DFT results

CrMn2GeSe6 in R3
functional: r²SCAN
chromium electric field gradient (V_zz): -0.01 ×10²¹ V/m²
germanium electric field gradient (V_zz): 1.24 ×10²¹ V/m²
germanium electric field gradient (EFG) asymmetry parameter: 0.00
absolute value of the nuclear quadrupole coupling constant of germanium: 5.90 MHz
highest ν_NQR(Ge): 0.983 MHz

Bi5Ca in Cmmm
functional: r2SCAN+rVV10
closest Ca–Bi contact distance: 3.32 Å
NN Bi–Bi separation: 3.36 Å

BiCaS2F in P4/nmm
functional: r2SCAN+rVV10
linear pressure coefficient of E_g: -33.7 meV/GPa
calculated hydrostatic deformation potential of the gap (dE_g/dlnV): 2.05 eV
calculated dE_g^dir/d ln V: 2.06 eV
bulk modulus −V(∂P/∂V): 61.0 GPa

In5KBr6 in C2/m
functional: r2SCAN+rVV10
closest K–Br contact distance: 3.22 Å
closest In–Br contact distance: 3.24 Å

AlHgICl4 in C2/m
functional: r2SCAN+rVV10
volume per atom: 36.0 Å³ per atom

MnAs2Se4 in C2/m
functional: r2SCAN+rVV10
formation energy relative to the convex hull: 19 meV atom⁻¹
cohesive energy (E_coh): 3.26 eV per atom
density ρ: 5.21 g cm⁻³

Ni2Ra3H12 in P-3m1
functional: r²SCAN
magnetic moment per atom: 0.00 Bohr magnetons per atom

FeAgK2F6 in Fm-3m
functional: r2SCAN+U
average QTAIM charge of K: 0.91 e
average QTAIM charge of Ag: 0.81 e
average QTAIM charge of Fe: 2.10 e
average QTAIM charge of F: -0.79 e

Zn12Ag5La2 in R-3m
functional: r²SCAN
average QTAIM charge of La: 1.45 e
average QTAIM charge of Ag: -0.37 e
average QTAIM charge of Zn: -0.09 e

alpha-ThSi2-type calcium disilicide
functional: r²SCAN
reflectivity for light of wavelength 450 nm: 40 %
reflectivity for light of wavelength 550 nm: 41 %
reflectivity for light of wavelength 633 nm: 55 %
reflectivity for light of wavelength 650 nm: 58 %

WICl3 in C2/m
functional: r2SCAN+U+rVV10
calculated electronic band gap: 1.20 eV

Tl3PaGe2Te6 in C2/m
functional: HSE
calculated electronic band gap: 1.16 eV

IrNiFe6 in P4/mmm
functional: r²SCAN
L* value: 82
CIELAB a* (+ red, − green): -2
CIELAB b*: 6
metric chroma C*_ab: 7

SbBO4 in I41/amd
functional: r²SCAN
m_n* parallel to the (001) plane: 0.29 m_0
m_e*[001]: 0.36 m_0

PuCdRb2Se4 in P2/m
functional: r2SCAN+rVV10
average electron effective mass: 13.00 m_0

LiSAF in P-31c
functional: r²SCAN
m_n* parallel to the (001) plane: 0.59 m_0
m_e*[001]: 0.60 m_0

HfHg3Se2F6 in P-3m1
functional: r²SCAN
closest Hf–F contact distance: 2.01 Å
closest Hg–Se contact distance: 2.50 Å

MgMn4GaC2 in P-6m2
functional: r²SCAN
unscreened Drude plasma frequency ħω_p: 2.26 eV
lowest principal unscreened plasma frequency: 2.20 eV
energy of the lowest plasmon mode: 13.33 eV
solar absorptivity of the opaque material: 45 %
visible light transmittance of a 10 nm film: 23 %
width of the hyperbolic frequency range: 0.00 eV

OsF6 in Pnma
functional: r2SCAN+rVV10
energy separation to the next valence band of the same spin: 0.00 eV

Fe2Y2C3 in C2/m
functional: r²SCAN
yttrium electric field gradient (V_zz): 8.68 ×10²¹ V/m²
yttrium electric field gradient (EFG) asymmetry parameter: 0.07
iron electric field gradient (V_zz): -1.57 ×10²¹ V/m²
iron electric field gradient (EFG) asymmetry parameter: 0.50

Ag2SiS3 in P21/c
functional: r²SCAN
average electron effective mass: 0.28 m_0

CdFe2Br8 in C2/m
functional: r2SCAN+U+rVV10
G: 5.8 GPa
Young's modulus E: 14.9 GPa
lateral contraction ratio ν: 0.29
density ρ: 4.20 g cm⁻³
bulk modulus −V(∂P/∂V): 11.2 GPa
universal anisotropy index A^U: 1.2

NbRb2I6 in C2/m
functional: r2SCAN+rVV10
b-axis hole mass m_h,b: 1.4 m_0

Au5MnMg4 in P4/mmm
functional: r²SCAN
average QTAIM charge of Mg: 1.62 e
average QTAIM charge of Mn: 0.97 e
average QTAIM charge of Au: -1.49 e